Computed values

crystal; symmetry; method; remark; result
film of fcc Al(110) on orthorhombic Ba₂ZnAs₂(010); -; r2SCAN+rVV10; this method failed a lab check: work of separation; ideal work of separation 0.885 J/m^2
film of body-centered tetragonal In(110) on orthorhombic ScGe₂(010), coincidence cell 2; -; r2SCAN+rVV10; -; "ideal work of separation 1.72 J/m^2; shortest distance across the interface 2.71 Å; CPD -1.06 eV"
monolayer HfSe2 on Pd(110); -; r2SCAN+rVV10 with HSE06 band edges; this method failed a lab check: a barrier's change between two contacts, against spectra; "Schottky barrier height for electrons 0.403 eV; Schottky barrier height for holes 0.733 eV"
film of cubic GaN(110) on orthorhombic In₄Te₃(010); -; r2SCAN+rVV10; -; "ideal work of separation 0.654 J/m^2; shortest distance across the interface 2.24 Å; interface dipole Δ 0.531 eV"
rhombohedral Ti₃N; #167; r2SCAN; -; magnetic moment per atom 0.00 μ_B/atom
PbO on BiOI; -; r2SCAN+rVV10 with HSE06 band edges; this method failed a lab check: barrier for holes; valence band lineup (BiOI measured from PbO) -1.39 eV
WS₂/GeI₂ vdW heterojunction; -; HSE06 with r2SCAN's spin-orbit shift; -; "calculated band gap E_g of GeI₂ 2.66 eV; calculated band gap E_g of WS₂ 2.04 eV"
P42/mnm MnF2(100) on I-42m Zr3GeO8(001); -; r2SCAN+rVV10 with HSE06 band edges; -; "valence band lineup (MnF₂ measured from Zr₃GeO₈) 2.04 eV; conduction band lineup (MnF₂ measured from Zr₃GeO₈) 1.14 eV"